Calculated properties

At the r2SCAN+rVV10 shifted to the HSE06 gap level, monoclinic NbSe$_2$I$_2$ [C2/m] shows a static refractive index n(0) of 2.70, an optical dielectric constant of 7.32, a 589 nm refractive index of 3.02, a Δn(λ → ∞) of 0.297, an optical anisotropy Δn (589 nm) of 0.488 and an energy at which direct absorption first reaches 1 per micrometre of 1.93 eV.
According to r2SCAN shifted to the HSE06 gap, rhombohedral thallium(I) chlorate [R3m] has a static refractive index n(0) of 1.87, an optical dielectric constant of 3.50, a 589 nm refractive index of 1.91, a Δn(λ → ∞) of 0.151, an optical anisotropy Δn (589 nm) of 0.156 and an Abbe number V$_d$ of 35.
At the r2SCAN+rVV10 shifted to the HSE06 gap level, cubic Fr$_2$PtI$_6$ [Fm$\bar{3}$m] shows a static refractive index n(0) of 2.38, an optical dielectric constant of 5.67, a 589 nm refractive index of 3.07, an energy at which direct absorption first reaches 1 per micrometre of 1.87 eV, a theoretical absorption onset relative to the band gap of 0.63 eV and an energy at which direct absorption first reaches 10 per micrometre of 2.12 eV.
According to r2SCAN+U shifted to the HSE06 gap, monoclinic Ba$_5$Co$_5$O$_{13}$F [Cc] has a static refractive index n(0) of 2.25, an optical dielectric constant of 5.08, a 589 nm refractive index of 2.48, a Δn(λ → ∞) of 0.106, an optical anisotropy Δn (589 nm) of 0.161 and an energy at which direct absorption first reaches 1 per micrometre of 2.30 eV.
According to r2SCAN shifted to the HSE06 gap, CsAlF4 [I4/mcm] has a static refractive index n(0) of 1.46, an optical dielectric constant of 2.12, a 589 nm refractive index of 1.46, a Δn(λ → ∞) of 0.005, an optical anisotropy Δn (589 nm) of 0.005 and an Abbe number V$_d$ of 110.
At the r2SCAN+rVV10 shifted to the HSE06 gap level, monoclinic Tl$_3$IBrF [P2$_1$/m] shows a static refractive index n(0) of 2.33, an optical dielectric constant of 5.43, a 589 nm refractive index of 2.48, a Δn(λ → ∞) of 0.129, an optical anisotropy Δn (589 nm) of 0.172 and an Abbe number V$_d$ of 11.
At the r2SCAN+rVV10 shifted to the HSE06 gap level, BaLa2S4 [Cmcm] shows a static refractive index n(0) of 2.31, an optical dielectric constant of 5.35, a 589 nm refractive index of 2.45, a Δn(λ → ∞) of 0.035, an optical anisotropy Δn (589 nm) of 0.053 and an energy at which direct absorption first reaches 1 per micrometre of 2.80 eV.
According to r2SCAN shifted to the HSE06 gap, cubic Mn$_3$FeS$_4$ [P$\bar{4}$3m] has a static refractive index n(0) of 2.29, an optical dielectric constant of 5.22, a 589 nm refractive index of 2.47, an energy at which direct absorption first reaches 1 per micrometre of 2.48 eV, a theoretical absorption onset relative to the band gap of 0.47 eV and an energy at which direct absorption first reaches 10 per micrometre of 2.49 eV.